Calculated properties

Within r²SCAN on r²SCAN+rVV10 geometries, the adsorbed product of the step O-Hf(C5H5)2Cl* + H2O → O-Hf(C5H5)2(OH)* + HCl (earlier: HfCp2Cl2 binds at O-H and loses Cl as HCl) on α-cristobalite SiO₂(101) surface with 4.9 single silanol groups per nm² (coverage 0.61 per nm²) (remark: the product may have lower forms) is found to have a shift of the vacuum level by the adsorbate (relative to the adsorbate-free surface) of -0.82 eV.
Within r²SCAN on r²SCAN+rVV10 geometries, the adsorbed product of the step Ru(chd)(CO)3 → Ru(chd)(CO)2* + CO (chd = 1,3-cyclohexadiene) on hydroxylated α-Al2O3(0001), with 15.3 bridging OH per nm² (coverage 0.73 per nm²) (remark: the product may have lower forms) is found to have a shift of the vacuum level by the adsorbate (relative to the adsorbate-free surface) of 0.42 eV.